{"formula": "YSc4InN6", "sg": "P-3m1", "case": "neutral N monovacancy (next to 6 Sc), 36-atom supercell, referenced to the pure elements", "xc": "DFT-r2SCAN", "ΔE_f [eV]": 3.7}
{"formula": "IrGa2", "sg": "P-62m", "case": "neutral Ga monovacancy (12-fold site), Ga-rich limit, 27-atom supercell", "xc": "DFT-HSE06", "remark": "doubtful: it includes the strain energy of another functional's geometry", "ΔE_f [eV]": 1.5}
{"formula": "hexagonal close-packed elemental rubidium", "case": "neutral Rb interstitial, 36-atom supercell, referenced to the pure elements", "xc": "DFT-PBEsol", "ΔE_f [eV]": 0.6}
{"formula": "SrAu6Ga2", "sg": "C2/m", "case": "neutral Sr vacancy, 36-atom cell, from the pure elements", "xc": "DFT-PBEsol", "ΔE_f [eV]": 3.7}
{"formula": "LaMn2Al2C", "sg": "P4/mmm", "case": "neutral Al-on-Mn antisite, 24-atom supercell, referenced to the pure elements", "xc": "DFT-PBEsol", "ΔE_f [eV]": 1.4}
{"formula": "MgAl4O7", "sg": "C2/c", "case": "neutral Mg interstitial, 48-atom cell, from the pure elements", "xc": "DFT (LDA)", "remark": "doubtful: it includes the strain energy of another functional's geometry", "ΔE_f [eV]": 2.9}
{"formula": "CaAu2In", "sg": "Fm-3m", "case": "neutral Ca-on-Au antisite, 32-atom supercell, referenced to the pure elements", "xc": "SCAN+rVV10", "remark": "doubtful: it includes the strain energy of another functional's geometry", "ΔE_f [eV]": -0.1}
{"formula": "Ga3AlAs4", "sg": "P3m1", "case": "neutral Ga monovacancy (site 1 of 6), 48-atom supercell, referenced to the pure elements", "xc": "DFT-PBEsol", "remark": "doubtful", "ΔE_f [eV]": 3.3}
{"formula": "Sc4Al3N7", "sg": "Cm", "case": "neutral N vacancy (site 5 of 7), 42-atom cell, from the pure elements", "xc": "DFT (LDA)", "remark": "doubtful: it includes the strain energy of another functional's geometry", "ΔE_f [eV]": 4.3}
{"formula": "Ti6C2NO3", "sg": "C2/m", "case": "neutral Ti monovacancy (site 2 of 2), 36-atom supercell, referenced to the pure elements", "xc": "MACE-MPA-0 (machine-learned potential)", "ΔE_f [eV]": 2.5}
{"formula": "Hf2Ta2C3N", "sg": "Pmmm", "case": "neutral Hf monovacancy (next to 6 C), 32-atom supercell, referenced to the pure elements", "xc": "PET-OMat-S (machine-learned potential)", "ΔE_f [eV]": 5.4}
{"formula": "ScAgSn2Se4", "sg": "P2/m", "case": "neutral Sn-on-Sc antisite, 32-atom supercell, referenced to the pure elements", "xc": "DFT-r2SCAN", "ΔE_f [eV]": 3.1}
{"formula": "InGa7Se5S3", "sg": "P3m1", "case": "neutral Ga interstitial, 48-atom cell, from the pure elements", "xc": "r²SCAN+D3(BJ)", "ΔE_f [eV]": 2.2}
{"formula": "Pt5CdP", "sg": "P4/mmm", "case": "neutral P-on-Pt antisite (11-fold site), 28-atom supercell, referenced to the pure elements", "xc": "PBEsol+SOC", "remark": "doubtful: it includes the strain energy of another functional's geometry", "ΔE_f [eV]": 0.7}
{"formula": "TaW4Mo", "sg": "P-3m1", "case": "neutral W monovacancy (next to 3 Ta and 5 W), 36-atom supercell, referenced to the pure elements", "xc": "DFT-HSE06", "remark": "doubtful: it includes the strain energy of another functional's geometry", "ΔE_f [eV]": 4.1}
{"formula": "Ba3Au2Ge4", "sg": "C2/m", "case": "neutral He interstitial defect, 27-atom supercell, referenced to the pure elements", "xc": "DFT-PBEsol", "ΔE_f [eV]": 0.7}
{"formula": "Hf3Rh3Ni2B", "sg": "P-62m", "case": "neutral Hf-on-Rh antisite, 27-atom cell, from the pure elements", "xc": "r²SCAN+rVV10", "ΔE_f [eV]": 2.1}
{"formula": "Cs2TlMnCl6", "sg": "Fm-3m", "case": "neutral Cl monovacancy, 40-atom supercell, referenced to the pure elements", "xc": "DFT-PBEsol", "ΔE_f [eV]": 1.3}
{"formula": "Hf2Pt3Ni3", "sg": "P63/mmc", "case": "neutral Ni monovacancy, 48-atom supercell, referenced to the pure elements", "xc": "r²SCAN+rVV10", "ΔE_f [eV]": 1.6}
{"formula": "Ag8Cu", "sg": "P-3m1", "case": "neutral Cu-on-Ag antisite (site 4 of 4), Ag-rich limit, 36-atom supercell", "xc": "optPBE-vdW", "remark": "doubtful: it includes the strain energy of another functional's geometry", "ΔE_f [eV]": -0.2}
{"formula": "In2Ga4As5Sb", "sg": "C2", "case": "neutral As interstitial, 24-atom supercell, referenced to the pure elements", "xc": "DFT-HSE06", "remark": "doubtful: it includes the strain energy of another functional's geometry", "ΔE_f [eV]": 3.0}
{"formula": "Ti2Ir2NiCuGa2", "sg": "P-4m2", "case": "neutral Ir-on-Cu antisite, 32-atom supercell, referenced to the pure elements", "xc": "GAM", "remark": "doubtful: it includes the strain energy of another functional's geometry", "ΔE_f [eV]": -1.5}
{"formula": "Au2CuSn4", "sg": "C2/m", "case": "neutral Cu-on-Sn antisite (5-fold site), 28-atom supercell, referenced to the pure elements", "xc": "DFT-r2SCAN", "ΔE_f [eV]": 1.1}
{"formula": "Cd2ZnTe3", "sg": "P1", "case": "neutral Zn monovacancy, 36-atom supercell, referenced to the pure elements", "xc": "PET-OMAD-S (machine-learned potential)", "ΔE_f [eV]": 2.0}